First-principles data

According to scalar-relativistic Hartree-Fock, a neutral Sr atom interacting with a neutral Ta atom in vacuum (lowest-energy electronic solution found, vs. two non-interacting atoms) (remark: not checked against measurements) has an interaction energy ΔE_int at 0.35 Å of 9398.2 eV, an interaction energy ΔE_int at 0.4 Å of 6445.1 eV, an interaction energy ΔE_int at 0.45 Å of 4547.8 eV, an interaction energy ΔE_int at 0.5 Å of 3243.0 eV, an interaction energy ΔE_int at 0.6 Å of 1696.0 eV and an interaction energy ΔE_int at 0.7 Å of 962.2 eV.
According to scalar-relativistic CCSD(T), a neutral Cl atom interacting with a neutral Nb atom in vacuum (lowest-energy electronic solution found, vs. two non-interacting atoms) (remark: not checked against measurements; less sure, as one determinant describes the pair poorly) has an interaction energy ΔE_int at 1.6 Å of 5.161 eV and an interaction energy ΔE_int at 1.8 Å of -0.902 eV.